Calculated properties

Al6Fe (space group #63)
functional: OFR2
ΔE_f: -0.18 eV/atom

SeTe2 (space group #186)
functional: vdW-DF-cx
ΔE_f: 0.01 eV/atom

chalcopyrite AgGaSe2 (space group I-42d)
functional: r2SCAN+rVV10
ΔE_f: -0.52 eV/atom
experiment: formation enthalpy -239.4 kJ/mol, or -0.6203 eV/atom (298 K, EMF)

Rh2Si2Y (space group #139)
functional: r2SCAN
ΔE_f: -1.19 eV/atom

SiTeTh (space group #139)
functional: r2SCAN+rVV10
ΔE_f: -1.02 eV/atom

Ca2P2Sr (space group #164)
functional: r2SCAN+rVV10
ΔE_f: -1.35 eV/atom

AlCsO2 (space group #227)
functional: r2SCAN
ΔE_f: -2.77 eV/atom

OV8 (space group #136)
functional: r2SCAN
ΔE_f: -0.55 eV/atom

Au3LaSr (space group #63)
functional: PBEsol
ΔE_f: -0.73 eV/atom

GaO9V3 (space group #15)
functional: r2SCAN+U+rVV10
ΔE_f: -2.23 eV/atom

BeGeRu2 (space group #225)
functional: r2SCAN+rVV10
ΔE_f: -0.27 eV/atom

MnAlB (space group C2/m)
functional: r2SCAN
ΔE_f: -0.19 eV/atom

CuGeLi (space group #187)
functional: r2SCAN
ΔE_f: -0.19 eV/atom

CuMg2InS4 (space group Pmn21)
functional: r2SCAN+rVV10
ΔE_f: -1.12 eV/atom

Se3Zr (space group #11)
functional: r2SCAN+rVV10
ΔE_f: -1.24 eV/atom

B2FeRh5Ti2 (space group #127)
functional: r2SCAN
ΔE_f: -0.65 eV/atom

PbTl8 (space group #139)
functional: r2SCAN
ΔE_f: 0.01 eV/atom

As2CdSr2 (space group #36)
functional: HSE06+D3
ΔE_f: -1.12 eV/atom

BrClTe (space group #14)
functional: r2SCAN+rVV10
ΔE_f: -0.37 eV/atom

CaSb2Zn2 (space group #164)
functional: HSEsol
ΔE_f: -0.56 eV/atom

CHfZr (space group #12)
functional: r2SCAN
ΔE_f: -0.72 eV/atom

Al3LaNi2 (space group #63)
functional: r2SCAN
ΔE_f: -0.65 eV/atom

Ba4FeNbO8 (space group #14)
functional: HSE06
ΔE_f: -2.72 eV/atom

Al4Ga2O9 (space group #165)
functional: r2SCAN
ΔE_f: -2.89 eV/atom

As2Cu2O10Zn3 (space group #2)
functional: r2SCAN+U+rVV10
ΔE_f: -1.38 eV/atom

BaFe2P2 (space group #139), spin-unpolarized
functional: r2SCAN
ΔE_f: -0.73 eV/atom

CdHg2S2Te (space group #36)
functional: r2SCAN+rVV10
ΔE_f: -0.33 eV/atom

C6Nb5Ta (space group #12)
functional: r2SCAN
ΔE_f: -0.65 eV/atom

gamma′-Co3Ti
functional: r2SCAN
ΔE_f: -0.16 eV/atom

CaSb4Te7 (space group P-3m1)
functional: r2SCAN
ΔE_f: -0.41 eV/atom

L12 LaPd3 (space group #221)
functional: r2SCAN
ΔE_f: -0.82 eV/atom

Na2O2Sr (space group #164)
functional: r2SCAN
ΔE_f: -1.98 eV/atom